We ran DFT-PBEsol on an ultrathin sheet of In<sub>3</sub>Te<sub>2</sub>S and found that its VBM depth below vacuum is 5.7 eV.
When TiCrSi<sub>2</sub>(100) surface (Imm2) (7.4 Å slab) is calculated with DFT-PBEsol (remark: doubtful), the E<sub>vac</sub> − E<sub>F</sub> is 3.8 eV.
We ran LDA (VWN) on NbWSi<sub>4</sub>(010) surface (P2<sub>1</sub>/m) (9.1 Å slab) and found that its mean density of states in a window of roughly ±0.2 eV centred on E<sub>F</sub> is 0.568 states/eV per atom.
When Fe<sub>4</sub>HfMnO<sub>8</sub> (F-43m) is calculated with DFT (r2SCAN) (remark: not the ground state), the magnetic moment per atom is 1.6 Bohr magnetons per atom.